compound & symmetry & system & method & remark & result \\
\hline
tetragonal SnTiBa2O6 & P4/mmm, tetragonal & uniaxial strain ε = -1.2% along [001] & PBE & doubtful & hole effective mass m_h* harmonically averaged over directions 1.160 m0 \\
Li2CaSiO4 & I-42m & at 10 GPa & SCAN & - & hole effective mass m_h* harmonically averaged over directions 1.764 m0 \\
tetragonal ZrZnCu2S4 & I-42m, tetragonal & - & optB88-vdW & doubtful & hole effective mass m_h* harmonically averaged over directions 2.204 m0 \\
Ga4Se3S & P3m1 & - & PBEsol+D3 & - & hole effective mass m_h* harmonically averaged over directions 0.284 m0 \\
AlGaO3 & R32 & - & LDA & doubtful & hole effective mass m_h* harmonically averaged over directions 1.483 m0 \\
TiSiC2 & P3m1 & on the lattice of ZrSiC2 & rev-vdW-DF2 & - & hole effective mass m_h* harmonically averaged over directions 0.773 m0 \\
Al5BAs6 & P3m1 & - & r²SCAN & - & hole effective mass m_h* harmonically averaged over directions 0.239 m0 \\
monoclinic GaScSi2O7 & C2, monoclinic & - & PBEsol & - & hole effective mass m_h* harmonically averaged over directions 2.101 m0 \\
Sc5InN6 & C2/m & - & r²SCAN & - & hole effective mass m_h* harmonically averaged over directions 0.417 m0 \\
trigonal GaAlSc2N4 & P3m1, trigonal & uniaxial strain ε = -2.4% along [1-100] & PBEsol & doubtful & hole effective mass m_h* harmonically averaged over directions 5.069 m0 \\
rhombohedral GeSb2Se4 & R3m, rhombohedral & - & LDA & doubtful: the gap is so narrow that the bands may be inverted & hole effective mass m_h* harmonically averaged over directions 0.135 m0 \\
orthorhombic TiZrHf2O8 & Pmm2, orthorhombic & biaxially strained by +2% in the (001) plane & PBE & - & hole effective mass m_h* harmonically averaged over directions 2.598 m0; energy relative to the unstrained structure 4.708 meV atom⁻¹; average in-plane stress (tensile positive) 1.929 GPa \\
tetragonal HgCa3O4 & P4/mmm, tetragonal & - & r2SCAN+rVV10 & - & hole effective mass m_h* harmonically averaged over directions 0.613 m0 \\
hexagonal tin monocarbide & P6_3mc, hexagonal & - & PBEsol & - & hole effective mass m_h* harmonically averaged over directions 0.204 m0 \\
ZrSiC2 & P63mc & - & optB88-vdW & - & hole effective mass m_h* harmonically averaged over directions 0.707 m0 \\
PbAl2HfO6 & P4/mmm & at 4 GPa & r²SCAN & - & hole effective mass m_h* harmonically averaged over directions 0.467 m0 \\